Computed values

NiAuSn4 (0 0 1) surface [P2_1/c, monoclinic], 13.2 Å thick | PBEsol | surface energy 0.43 J/m²
KNaSr2Br6 [R3, rhombohedral] | PBEsol | lattice constant a 7.761 Å | lattice constant c 20.42 Å | density 3.351 g/cm³ | mean distance to the nearest neighbour 3.014 Å | mean distance from Sr to its 6 nearest neighbours 3.028 Å
BaPtTeO6 (11-20) surface [P312, trigonal], 10.5 Å thick | r²SCAN (remark: doubtful: the cells may differ in a second way, such as a distortion that only some of them made, so their differences needn't come from the stated change) | computed band gap 1.08 eV
RhZn2Ga (0001) surface [P6_3/mmc, hexagonal], 7.9 Å thick | HSE12s (remark: doubtful) | density of states within about 0.2 eV of the Fermi level 0.382 states/eV per atom
LaZrN2 [R-3m, rhombohedral], Mo_{Zr} center, substituted fraction x = 1/7 | r²SCAN | substitution energy 3.71 eV
Ru2CuAl6 (1 0 0) surface [C2/m, monoclinic], 8.4 Å thick | r²SCAN | mean distance to the nearest neighbour 2.552 Å | distance between the film's outermost nuclei 6.966 Å | shortest distance between two atoms 2.486 Å
Ba6RhSb2 [P31m, trigonal], Rh_{Sb}^{×} center, periodic cell with 27 atoms | PBEsol | density of states within about 0.4 eV of the Fermi level 0.805 states/eV per atom
HfCu2 (11-20) surface [P6/mmm, hexagonal], 6.3 Å thick | HSE03 | work function 4.12 eV
HfPt3Se5Te3 [P3m1, trigonal], S_{Te} center (site 2 of 3), substituted fraction x = 1/9 | r²SCAN+D3(BJ) | substitution energy -1.40 eV
NiBi (nickel bismuthide) [Cmcm, orthorhombic], Fe_{Ni} center, substituted fraction x = 1/12 | optB88-vdW | density of states within about 0.4 eV of the Fermi level 0.712 states/eV per atom | spin polarisation near the Fermi level -13.10 % | net spin moment of the cell 2.685 μB | largest spin moment on one atom 2.386 μB
Rh2NiGa3 [P4/mmm, tetragonal], Zn_{Ga} center (14-fold site), substituted fraction x = 1/12 | HSE06 | density of states within about 0.4 eV of the Fermi level 0.272 states/eV per atom
KMgSbBr5Cl [P1] | OFR2 (remark: doubtful) | hole mass (harmonic mean over directions) 3.543 m_e
K2NiF4-type Sr2CrO4 (0 0 1) surface, 6.3 Å thick | r²SCAN | density of states within about 0.2 eV of the Fermi level 0.506 states/eV per atom | spin polarisation near the Fermi level 100 % | largest spin moment on one atom 1.965 μB
Zr6IrBiSb [P-6] | PET-OMat-S (machine-learned potential) | bulk modulus 109 GPa
Zr5TiZn4 (1 1 0) surface [P4/mmm, tetragonal], 4.6 Å thick | HSE12 | work function 4.06 eV
Hf2GaC [R-3m, rhombohedral] | PET-MAD-S 1.6 (machine-learned potential) | lowest optical phonon at the zone centre (negative if imaginary) 105.8 cm⁻¹
Mg2SiO4 (magnesium orthosilicate) [P-3m1, trigonal], Pd_{Mg} center (site 1 of 2), substituted fraction x = 1/8 | LAK (remark: doubtful: it includes the strain energy of another functional's geometry) | substitution energy 5.41 eV
PbZr3O7 [P2_1/m, monoclinic], F_{O} center (site 6 of 7), substituted fraction x = 1/28 | HSE06 | computed widest gap near the Fermi level 2.721 eV | computed gap between filled and empty levels 1.090 eV | net spin moment of the cell 1 μB | largest spin moment on one atom 0.102 μB
ScZrRh2 [P4/mmm, tetragonal], W_{Sc} center, substituted fraction x = 1/8 | TM (remark: doubtful: it includes the strain energy of another functional's geometry) | substitution energy 2.63 eV
Cu2AlTeSe2 [Cmc21], (110) surface, 11.9 Å film | mBEEF | work function 5.58 eV
Nb2IrPdSi2 (0 1 0) surface [Pmc2_1, orthorhombic], 7.3 Å thick | r²SCAN | work function 4.52 eV
Mo4GaGeC2 [P-6m2, hexagonal] | HISS | computed band gap 0.00 eV
CsCl-type PdIn, Mo_{In} center, substituted fraction x = 1/16 | r²SCAN | lattice constant a 3.264 Å | mean distance from the doped site to its 8 nearest neighbours 2.866 Å | change in volume per atom -0.311 %
In2GaAlTe4 (1 0 0) surface [I-42m, tetragonal], 16.6 Å thick | HSE06 (remark: doubtful: the cells may differ in a second way, such as a distortion that only some of them made, so their differences needn't come from the stated change) | surface energy 0.13 J/m²